DFT results

According to HSEsol, PbSn5Se6 (No. 12) has a volume per atom of 26.5 Å^3/atom.